Simulation summary

At the TASK on r²SCAN geometries level, BP (space group F-43m) doped with 6.7×10²⁰ cm⁻³ Be occupying 1.56% of the B sublattice (non-SOC calculation, ordered array of neutral impurities, host at its undoped r2SCAN lattice constants) (remark: the same calculation in HSE06 missed its lab check) shows a hole optical mass from rigid-band filling of the pure host to the same carrier concentration of 0.354 m₀ and a bare plasma energy for the same number of holes in the rigid bands of the undoped host of 1.62 eV.
According to r²SCAN, heavily silicon-doped InAlP2 (P-4m2) with 12.5% indium-site substitution (1.4×10²¹ cm⁻³) (ordered alloy, neutral dopants in a periodic supercell, undoped r2SCAN lattice parameters, without SOC) (remark: the same calculation in HSE06 missed its lab check; the sampled k-points may miss some valleys) has a m*_e,opt of the undoped host at matched carrier density with jellium compensation of 0.445 m₀ and an unscreened ω_p of the jellium-compensated pristine host at equal electron concentration of 2.05 eV.
According to r²SCAN on r²SCAN+rVV10 geometries, 2H-stacked MoSe2 (P63/mmc) in which chlorine substitutes for 2.08% of the selenium atoms (impurity density 6.7×10²⁰ cm⁻³) (bulk layered, fixed cell of the undoped crystal (r2SCAN+rVV10), periodic neutral dopants, 3m site, SOC excluded) (remark: the same calculation in HSE06 missed its lab check; another form is close in energy, and other methods may prefer it) has a rigid-band conductivity effective mass of the pure host at the same free-electron density of 0.677 m₀ and a bare plasma frequency ω_p of the pristine host under rigid-band n-type doping to the same carrier density of 1.17 eV.
According to TASK on r²SCAN geometries, BAs (F-43m) with a substitutional silicon concentration of 1.1×10²¹ cm⁻³ (3.12% of the arsenic sublattice) (non-SOC calculation, ordered array of neutral impurities, host at its undoped r2SCAN lattice constants) (remark: the same calculation in HSE06 missed its lab check) has a hole optical mass from rigid-band filling of the pure host to the same carrier concentration of 0.311 m₀ and a bare plasma energy for the same number of holes in the rigid bands of the undoped host of 2.25 eV.
According to HSE06 on r²SCAN geometries, BP (space group F-43m) doped with 6.7×10²⁰ cm⁻³ Si occupying 1.56% of the B sublattice (non-SOC calculation, ordered array of neutral impurities, host at its undoped r2SCAN lattice constants) (remark: this method missed its lab check) has a rigid-band conductivity effective mass of the pure host at the same free-electron density of 0.371 m₀ and a bare plasma frequency ω_p of the pristine host under rigid-band n-type doping to the same carrier density of 1.58 eV.
According to LAK on r²SCAN geometries, C-substituted cubic BN (F-43m) ([C] = 5.3×10²¹ cm⁻³, 6.25% of N sites) (non-SOC calculation, ordered array of neutral impurities, host at its undoped r2SCAN lattice constants) (remark: the same calculation in HSE06 missed its lab check) has a hole optical mass from rigid-band filling of the pure host to the same carrier concentration of 0.752 m₀ and a bare plasma energy for the same number of holes in the rigid bands of the undoped host of 3.12 eV.
At the TASK on r²SCAN geometries level, InAlP2 (P-4m2) with Si on 6.25% of the Al sites (6.8×10²⁰ cm⁻³) (ordered alloy, periodic array of neutral dopants, at the undoped r2SCAN lattice, no spin-orbit coupling) (remark: the same calculation in HSE06 missed its lab check; the sampled k-points may miss some valleys) shows a m*_e,opt of the undoped host at matched carrier density with jellium compensation of 0.472 m₀ and an unscreened ω_p of the jellium-compensated pristine host at equal electron concentration of 1.41 eV.
At the LAK on r²SCAN geometries level, InAlP2 in space group P-4m2 doped to 1.4×10²¹ cm⁻³ with Se on the P sublattice (6.25% of sites) (ordered alloy, neutral dopants in a periodic supercell, undoped r2SCAN lattice parameters, without SOC) (remark: the same calculation in HSE06 missed its lab check; the sampled k-points may miss some valleys) shows a m*_e,opt of the undoped host at matched carrier density with jellium compensation of 0.490 m₀ and an unscreened ω_p of the jellium-compensated pristine host at equal electron concentration of 1.96 eV.
According to TASK on r²SCAN geometries, heavily beryllium-doped GaAlAs2 (P-4m2) with 12.5% aluminum-site substitution (1.4×10²¹ cm⁻³) (ordered alloy, neutral dopants in a periodic supercell, undoped r2SCAN lattice parameters, without SOC) (remark: the same calculation in HSE06 missed its lab check) has a hole optical mass from rigid-band filling of the pure host to the same carrier concentration of 0.503 m₀ and a bare plasma energy for the same number of holes in the rigid bands of the undoped host of 1.94 eV.
According to LAK on r²SCAN geometries, Be-substituted cubic BN (F-43m) ([Be] = 5.3×10²¹ cm⁻³, 6.25% of B sites) (non-SOC calculation, ordered array of neutral impurities, host at its undoped r2SCAN lattice constants) (remark: the same calculation in HSE06 missed its lab check) has a hole optical mass from rigid-band filling of the pure host to the same carrier concentration of 0.752 m₀ and a bare plasma energy for the same number of holes in the rigid bands of the undoped host of 3.12 eV.